Calculated properties

Crystal; Symmetry; Case; Theory; Remark; Result
CdZnSe2; R3m; -; vdW-DF-cx; -; atomic volume 25.4 Å³ per atom
Mg2PtLi; P63/mmc, #194; -; GGA-PBEsol; -; enthalpy of formation -0.48 eV atom⁻¹
CuScSiO4; I212121, #24; at 3 GPa; GGA-PBEsol; -; atomic volume 11.1 Å³ per atom
Ru3Co; Imm2; -; GGA-PBEsol; -; net magnetic moment μ 0.13 μB per atom
Cs2TeCl3I3; R3m, #160; -; DFT-LDA; doubtful; mh* (harmonic average over directions) 1.214 m₀
HfMoSe3Te; P3m1, #156; +3.38% shear strain between [11-20] and [0001]; r2SCAN+rVV10; -; "average nearest-neighbor distance 2.636 Å; shortest bond length from Te to its first coordination sphere 2.870 Å; longest Te bond length in the first coordination shell 2.879 Å"
Pb2Ti4O9F2; C2/m; +2.25% shear strain between [010] and [100]; GGA-PBEsol; -; "average nearest-neighbor distance 1.981 Å; shortest bond length from F to its first coordination sphere 2.278 Å; longest F bond length in the first coordination shell 2.571 Å"
GeSb2Se2Te2; R-3m, #166; -; revTPSS; -; average DOS within approximately ±0.2 eV of the Fermi level 0.442 states/eV per atom
SSeI4; Cmmm, #65; at 1 GPa; rev-vdW-DF2; -; "longest I bond length in the first coordination shell 2.809 Å; relative volume change -6.305 %"
tetragonal SrHfO3; I4/mcm, #140; -; GGA-PBEsol; without LO-TO splitting; highest-frequency Γ mode without LO–TO splitting 827 cm⁻¹
MnFeO3; R3c, #161; -; WC; not the ground state; net magnetic moment μ 0.88 μB per atom
GeSi5; Pmma, #51; -0.8% uniaxial strain along [010]; PET-MAD-S 1.6 (machine-learned potential); -; atomic volume 20.5 Å³ per atom
Hf3NbC4; Pm-3m, #221; -; GGA-PBEsol; -; enthalpy of formation -0.95 eV atom⁻¹
ReMn5Pt2; Amm2, #38; -0.8% uniaxial strain along [001]; GGA-PBEsol; -; "a 4.080 Å; unit-cell edge length b 5.285 Å; cell parameter along the c axis 8.926 Å; mass per unit volume 14.68 g/cm³; average nearest-neighbor distance 2.425 Å; shortest bond length from Pt to its first coordination sphere 2.520 Å"
Cu2In2SSe3; C2; -; DFT-LDA; -; softest optical mode frequency at q = 0 (negative if unstable) 61.40 cm⁻¹
ordered In0.5Ga0.5N; P3m1, #156; -; PBEsol+D3; without LO-TO splitting; highest-frequency Γ mode without LO–TO splitting 667 cm⁻¹